Calculated properties

low-cristobalite SiO₂(101) (single-silanol coverage: 4.9 nm⁻²), band of the Si-O stretch of O bonded to Hf and Si (mixed with the Hf-O stretch of O bonded to Hf and Si; one mode per cell) at the reacting site after the step O-H* + HfI4 → O-HfI3* + HI, cell covering 1.6 square nanometres | DFT-PBEsol (remark: such values missed their lab check in r2SCAN+rVV10; the product may have lower forms) | harmonic normal-mode frequency 997 cm-1